| Compound | Case | Theory | Kinetic energy of the TiO4 along the normal (at 114.72 fs) [eV] |
|---|---|---|---|
| initially bare TiN(100), then modified (added O: 8.4 per nm²) | recoil ejection of TiO4 from the surface, kick along the outward normal to the group TiO4 as a whole with ligands that it shared with its neighbours, which has 1 Ti-N and 4 O-Ti bonds to the surface and whose Ti lies 0.25 Å below the highest atom, 0.71 nm² cell at 0 K, one trajectory after a recoil of 29.64 eV | r2SCAN molecular dynamics | 1.00 |